DFT results

monoclinic VTa2MoC2 (#6) | DFT-HSE06 | density of states N(E) averaged over approximately E_F ± 0.2 eV 0.348 states/eV per atom